First-principles data

rhombohedral C1 Hf1 N1 Zr1 (R3m), v_N^0, 28-atom cell, from the pure elements by MACE-MPA-0 (machine-learned potential) → formation energy 3.49 eV
rhombohedral Cd5 Se1 Te4 (R3m), (11-20) surface plane, 6.8 Å film by GGA-PBEsol → ionization energy 5.32 eV